| compound | symmetry | system | theory | remark | result |
|---|---|---|---|---|---|
| reaction Mo(CH2CHCH2)Cp(CO)2* → MoCp(CO)2* + CH2CHCH2* on Mo(110) precovered with 1.1 (Cp) per nm² | - | slab cell with a surface area of 1.75 nm² | rev-vdW-DF2 | this method missed its lab check on clean surfaces' barriers; it may split as it lands; the saddle has no imaginary mode on a rigid slab | reaction barrier measured from the adsorbed reactant 0.09 eV |
| hydroxylated α-cristobalite SiO2(101) (single silanols, 4.9 OH/nm²) | - | band of the O-H stretch of hydrogen-bonded OH bonded to Si (one mode per cell) at the reacting site after the step O-HfCl3* + H2O → O-HfCl2(OH)* + HCl (earlier: HfCl4 binds at O-H and loses Cl as HCl), 1.6 nm² per periodic cell | r2SCAN+rVV10 | not checked against measurements; the product may have lower forms | infrared intensity per cell for polarization perpendicular to the surface 270 km/mol |
| amorphous phase of InGaZnO4 (3 K/ps quench) | - | O atom (bonded to 2 In, 1 Ga and 1 Zn; to 2 In and 1 Ga without the defect; 2.05 Å from the defect) at an O vacancy (charge 0; the missing O was bonded to 2 In and 1 Zn; nearest metals In at 1.8 Å, In at 1.9 Å, Zn at 2.0 Å, Ga at 3.0 Å and Zn at 3.4 Å) | HSE06 on r2SCAN geometries | such values missed their lab check; a learned potential made the glass | ¹⁷O quadrupolar coupling constant C_Q 2.94 MHz |
| C2H4 adsorbed on silicon (100)-(2×1) with one OH and one H on every dimer, the OH groups lined up on the same side of the row | - | coverage 0.85 per nm², reacted: 2 of its C on 1 Si, inserted into a surface bond, and in the surface 1 Si-Si bond opened | rev-vdW-DF2//r2SCAN+rVV10 | not checked against measurements; other products may be lower | reactive adsorption energy E_ads vs. gas-phase adsorbate (more negative = stronger binding) -1.20 eV |
| H-terminated Si0.75Ge0.25(001)-(2×1) apart from the reaction site | - | reaction SiHCl3(g) → SiHCl2* + Cl* (dissociative adsorption) at the two atoms of one dimer (bare Si and bare Si), in-plane supercell area 2.41 nm² | rev-vdW-DF2//r2SCAN+rVV10 | r2SCAN+rVV10 missed its lab check on barriers; one random arrangement of the alloy | activation barrier from the adsorbed state 0.20 eV; E_TS relative to separated reactants -0.16 eV; reverse barrier 2.12 eV; energetic span δE, max(E_j − E_i) with state j after state i 0.20 eV |
| baddeleyite-type HfO2 | - | defect pair of substitutional carbon on the oxygen site and substitutional silicon on the hafnium site, charge -2, at a 4-fold site of O, C1 symmetry, local vibrational mode: the highest of 2, mainly a stretch of O-Si | r2SCAN | its lab check passed, but had no case like this | harmonic frequency ω 903 1/cm; ω_harm (defect ²⁸Si → ³⁰Si) 899 1/cm; harmonic vibrational frequency with ¹⁸O substituted for ¹⁶O at an O site 1.67 Å from the defect Si atom 866 1/cm |
| Ru | P63/mmc | unsupported (10-10) film with a thickness of 0.7 nm, made, 6 atomic layers thick, both surfaces Ru-terminated and cut 0.78 Å above the subsurface layer, ordered N overlayer of 8.7 atoms nm⁻² on top, T = 300 K, current in the [0001] direction | r2SCAN | not checked against measurements; magnetic here, unlike the bulk, perhaps spuriously; functionals differ widely on its moments | ballistic conductance per unit width for a Fermi level shift of -0.2 eV 5.55 G₀/nm; ballistic conductance per unit width for a Fermi level shift of -0.1 eV 6.15 G₀/nm; ballistic conductance per unit width for a Fermi level shift of +0.1 eV 6.25 G₀/nm; ballistic conductance per unit width for a Fermi level shift of +0.2 eV 6.89 G₀/nm |